Computed values

r2SCAN+rVV10 gives the reaction Ru(EtCp)2 → C14H17Ru* + H* (by C-H scission; Ru(EtCp)2 = bis(ethylcyclopentadienyl)ruthenium) at a full inhibitor layer of acetic acid (bound by AcOH → C2H3O2* + ½ H2; 7.6 per nm²), less one molecule per cell, on clean Ru(0001) (supercell area of 1.57 nm²) a length of the reacting C–H bond in the transition-state structure of 1.65 angstrom, a length of the reacting H–Ru bond in the transition-state structure of 1.59 angstrom and a length of the reacting C–Ru bond in the transition-state structure of 2.30 angstrom.
r2SCAN+rVV10 gives the reaction HfCp(NMe2)3 → C11H22HfN3* + H* (by C-H scission; HfCp(NMe2)3 = (cyclopentadienyl)tris(dimethylamido)hafnium) at a full inhibitor layer of CF3COOH (bound by CF3COOH → C2OF3* + O* + ½ H2; 3.4 per nm²), less one molecule per cell, on bare W(110) (1.48 nm² cell) a length of the reacting C–H bond in the transition-state structure of 1.45 angstrom, a length of the reacting H–W bond in the transition-state structure of 2.01 angstrom and a length of the reacting C–W bond in the transition-state structure of 3.05 angstrom.
r2SCAN+rVV10 predicts that the reaction MoO2(acac)2 → C10H13MoO6* + H* (by C-H scission; MoO2(acac)2 = bis(acetylacetonato)dioxomolybdenum) at a full inhibitor layer of aniline (bound by aniline → C6H6N* + ½ H2; 2.6 per nm²), less one molecule per cell, on clean Mo(110) (supercell area of 1.54 nm²) has a length of the reacting C–H bond in the transition-state structure of 1.61 angstrom, a length of the reacting H–Mo bond in the transition-state structure of 1.83 angstrom and a length of the reacting C–Mo bond in the transition-state structure of 2.42 angstrom.
r2SCAN+rVV10 predicts that the reaction Ru(EtCp)2 → C14H17Ru* + H* (by C-H scission; Ru(EtCp)2 = bis(ethylcyclopentadienyl)ruthenium) at a full inhibitor layer of acetylacetone (enol) (bound by Hacac → C5H7O2* + ½ H2; 2.7 per nm²), less one molecule per cell, on bare Co(0001) (1.47 nm² cell) (remark: an unconfirmed saddle; the inhibitors move aside, over an unknown barrier) has a length of the reacting C–H bond in the transition-state structure of 1.52 angstrom, a length of the reacting H–Co bond in the transition-state structure of 1.54 angstrom and a length of the reacting C–Co bond in the transition-state structure of 1.95 angstrom.
r2SCAN+rVV10 predicts that the reaction Ta(NMe2)5 → C10H29N5Ta* + H* (by C-H scission; Ta(NMe2)5 = pentakis(dimethylamido)tantalum) at a full inhibitor layer of acetic acid (bound by AcOH → C2H3O2* + ½ H2; 6.7 per nm²), less one molecule per cell, on bare Cu(111) (1.48 nm² cell) (remark: the inhibitors move aside, over an unknown barrier) has a length of the reacting C–H bond in the transition-state structure of 1.80 angstrom, a length of the reacting H–Cu bond in the transition-state structure of 2.73 angstrom and a length of the reacting C–Cu bond in the transition-state structure of 3.04 angstrom.